Within LAK, Na₂TlPO₄ in I-42m is found to have a V/N of 15 Å³/atom.